Task: estimate the r²SCAN+SOC result for Cd substituting for Mg in Mg2C3 (C2/m) (1 in 24).
Answer: ΔE_sub 2.20 eV

Q: What does HSE06 give for a (110)-oriented slab of Ni2Sc3Mg2 (~11 Å thick, indexed on the ordered crystal's axes, outermost Mg replaced by Cd)?
A: The density of states N(E) averaged over approximately E_F ± 0.2 eV is 0.593 states/eV per atom, the spin polarization around the Fermi energy is 9.79 % and the max. atomic spin moment m_s is 0.590 μ_B.

Task: estimate the PBEsol result for Sn_{Ga} in Al2GaBN4 (No. 82) (1 of 5 replaced) (remark: doubtful).
Answer: total magnetic moment per cell 0.327 μ_B and max. atomic spin moment m_s 0.006 μ_B

Task: estimate the AM05 result for BaCaZnN2 (I4mm) (remark: doubtful).
Answer: directionally averaged hole effective mass (harmonic mean) 0.867 m₀

Task: estimate the MACE-MPA-0 (machine-learned potential) result for RhAg8 (I4/mmm).
Answer: E_f 0.08 eV per atom

Task: estimate the r2SCAN result for ZnCuBa2 (No. 194).
Answer: E_f -0.12 eV per atom

Task: estimate the PBEsol result for the (110) facet of Ru3Ti2Y (No. 123) (4.4 Å thick layer) (remark: doubtful).
Answer: density of states N(E) averaged over approximately E_F ± 0.2 eV 0.994 states/eV per atom

Q: What does r2SCAN give for neutral V_{Au} in GaAuY4O (No. 11) (28-atom simulation cell)?
A: The mean outward displacement of first-shell atoms from the defect site is -0.178 Å and the largest displacement magnitude among host-lattice atoms is 0.553 Å.

Task: estimate the r2SCAN result for HgCdZnS3 (No. 9).
Answer: bulk modulus K 65 GPa

Task: estimate the HSE06 result for the (11-20) facet of HfPbO3 (No. 148) (11.3 Å thick layer).
Answer: CBM depth below vacuum 2.18 eV

Task: estimate the PBEsol result for Ti substituting for Co in CaCo4Cu3O12 (Im-3) (1 in 8).
Answer: density of states N(E) averaged over approximately E_F ± 0.4 eV 0.603 states/eV per atom, spin polarization around the Fermi energy -9.96 %, total magnetic moment per cell 1.351 μ_B and max. atomic spin moment m_s 0.314 μ_B

Q: What does LDA give for Sn2CdTe3 (Fmmm)?
A: The computed energy band gap is 0.00 eV.

Q: What does r²SCAN+D3(BJ)-ATM give for Sn substituting for Al (site 7 of 8) in Al8PAs3Sb4 (Pm) (1 in 16)?
A: The ΔE_sub is 1.49 eV.

Q: What does HISS give for the (101) facet of CoFe4Si (No. 123) (10.6 Å thick layer)?
A: The magnetization M is 2.17 μB per atom.

Q: What does r2SCAN give for neutral O_{i} in GaZn2V (No. 123) (32-atom simulation cell)?
A: The density of states N(E) averaged over approximately E_F ± 0.4 eV is 0.337 states/eV per atom, the spin polarization around the Fermi energy is 2.38 %, the total magnetic moment per cell is 2.433 μ_B and the max. atomic spin moment m_s is 1.425 μ_B.

Task: estimate the r²SCAN+SOC result for neutral V_{Ta} in Ir9Ta2Zr (No. 123) (24-atom simulation cell).
Answer: density of states N(E) averaged over approximately E_F ± 0.4 eV 0.708 states/eV per atom